DD-PBE0 gives Au substituting for Si at the Σ5 (001) twist grain boundary in diamond-cubic Si (charge state q = 0, one solute per 1.48 nm² of boundary) (remark: not checked against measurements) a lowest segregation energy, referenced to a substitutional site in bulk Si (negative values favour segregation) of -1.01 eV.